Sn5Ge4Pb3 in P3m1
functional: PET-OMAD-S (machine-learned potential)
elastic tensor component C44: 14.38 GPa
Poisson's ratio (Hill): 0.319
polycrystalline longitudinal sound velocity: 3.135 km/s
polycrystalline transverse sound velocity: 1.618 km/s
Debye temperature from elastic constants: 169.6 K

Cd₃ZnMg₂Se₃Te₃ in No. 8
functional: DFT (PBEsol)
mean atomic volume: 29 Å³/atom